Compound  Symmetry  Case  Theory  Result
monoclinic CrI3  -  at a temperature of 600 K  r2SCAN+U+rVV10  κ-weighted median phonon group velocity for transport along the least conductive direction 1.0 km s⁻¹; median τph (heat carriers, lowest-κ direction) 14 ps
BaTe2O6  #63  at a temperature of 300 K  DFT (r2SCAN)  median phonon group velocity (heat-carrying modes, κ_max direction) 1.7 km s⁻¹; median lifetime of heat-carrying phonons along the direction of highest thermal conductivity 1.4 ps
NdP5  #11  at a temperature of 600 K  DFT (r2SCAN)  median phonon group velocity (heat-carrying modes, κ_max direction) 2.1 km s⁻¹; median lifetime of heat-carrying phonons along the direction of highest thermal conductivity 7.7 ps
BiScSe3  #160  at a temperature of 600 K  r2SCAN+rVV10  median phonon group velocity (heat-carrying modes, κ_max direction) 1.4 km s⁻¹; median lifetime of heat-carrying phonons along the direction of highest thermal conductivity 7.4 ps